Nb2Au3 (I4/mmm), (1 1 0) face, film 8.1 angstroms in thickness by HSE06 -> calculated band gap 0.00 eV
Pd2ZnIn2, (100) thin film, ≈10-Å-thick layer with the outermost In substituted by Sn, indices in the ordered crystal's lattice basis by r2SCAN -> density of states within about 0.2 eV of the Fermi level 0.312 states/eV per atom
kesterite-type Cu2ZnGeTe4, Na_Cu (site 2 of 2), sublattice concentration 1/8 by r2SCAN -> substitution energy -0.87 eV
TaW3Se7Te (P3m1), S_Te, sublattice concentration 1/4 by HSE06 -> density of states within about 0.4 eV of the Fermi level 0.153 states/eV per atom
Cd6S5Se (C222) by M06-SX -> calculated widest gap near the Fermi level 2.034 eV, calculated gap between filled and empty levels 2.034 eV
Zr4CoPd (P4/mcc) by PBEsol -> density of states within about 0.4 eV of the Fermi level 1.131 states/eV per atom
Li2PtH6 (Fm-3m) by r2SCAN+rVV10 -> calculated widest gap near the Fermi level 3.222 eV, calculated gap between filled and empty levels 3.222 eV
CaSn2Te3 (Immm), (0 1 0) face, film 9.4 angstroms in thickness by r2SCAN+SOC -> ionization energy 4.17 eV
YB (Cmcm), (100) surface, 3.5 Å film by LDA (remark: doubtful) -> density of states within about 0.2 eV of the Fermi level 0.702 states/eV per atom
Li2ZrCoCu2Al3 (Amm2) by PET-OMat-S (machine-learned potential) -> bulk modulus 83 GPa
CdInSbS (R3m), (11-20) face, film 8.8 angstroms in thickness by HSE06 (remark: doubtful: it includes the strain energy of another functional's geometry) -> surface energy 0.29 J/m2
ordered In0.8Ga0.2As (R3m), (11-20) face, film 8.5 angstroms in thickness by PBEsol -> surface energy 0.53 J/m2
CaInAlS4 (Cmcm), Ca_In[0], 28 atoms per supercell by DD-RSH-CAM -> calculated gap between filled and empty levels 0.000 eV
Ba2SrAg (R3m) by r2SCAN+SOC -> density of states within about 0.4 eV of the Fermi level 1.177 states/eV per atom
In3PAs2 (P-3m1) by PBEsol -> formation energy -0.05 eV/atom
tetragonal H4NI, freestanding sheet, layer count 2 by LDA -> mean electron effective mass 0.38 m_e
α-UO3 (P-3m1), (10-10) face, film 19.5 angstroms in thickness by r2SCAN+D3(BJ) -> electron affinity 5.73 eV
Mg2La3Au3Sn (Amm2) by HSE06 (remark: doubtful: it includes the strain energy of another functional's geometry) -> formation energy -0.79 eV/atom
SrCuSF (P4/nmm), (1 0 0) face, film 17.5 angstroms in thickness by r2SCAN -> ionization energy 3.59 eV
Ca2AgAuAs2 (P-6m2), (11-20) face, film 6.6 angstroms in thickness by r2SCAN -> surface energy 0.91 J/m2
Pt9Pd2Sb (P4/mmm), Ag_Pd, sublattice concentration 1/8 by r2SCAN+rVV10+SOC (remark: doubtful: it includes the strain energy of another functional's geometry) -> substitution energy 0.19 eV
Pt5PdCu4 (P4/mmm) by r2SCAN -> volume 13.8 Å³/atom
Ru4Zn2GaGe (P4/mmm), Si_Ge, sublattice concentration 1/4 by PET-OMAD-S (machine-learned potential) -> substitution energy -0.80 eV
CdZn6S7 (C2), V_S[0] (site 1 of 4), 28-atom supercell, referenced to the pure elements by r2SCAN -> formation energy 3.52 eV
MgZnGa (P-6m2), (11-20) surface, 8.7 Å film by PBEsol -> work function 4.22 eV
HfNiGe (F-43m), (1 1 0) face, film 6.1 angstroms in thickness by PBEsol -> work function 4.24 eV
Sc4Al3N7 (Cm), S_N (site 4 of 7), sublattice concentration 1/21 by r2SCAN+D3(BJ) (remark: doubtful) -> substitution energy 2.35 eV
ordered Cd2Sn0.5Ge0.5O4 (C2/m), V_O[0] (next to 1 Ge), 28-atom supercell, referenced to the pure elements by r2SCAN -> formation energy 3.17 eV
BeZn3S4 (I-42m), (1 0 0) face, film 7.8 angstroms in thickness by r2SCAN+rVV10 -> electron affinity 5.18 eV
ZnAl (P4/nmm), neutral O interstitial, 32-atom cell by r2SCAN (remark: doubtful) -> density of states within about 0.4 eV of the Fermi level 0.308 states/eV per atom
ordered ZrTa0.5Nb0.5Ge (Immm) by PET-OMAD-S (machine-learned potential) -> volume 18.2 Å³/atom
CaInGe (P63/mmc), Ta substituting for Ca (next to 6 Ge), 25% Ta by LDA (remark: doubtful: it relaxed to a cell whose proportions differ from the given one's by over 8%) -> density of states within about 0.4 eV of the Fermi level 0.499 states/eV per atom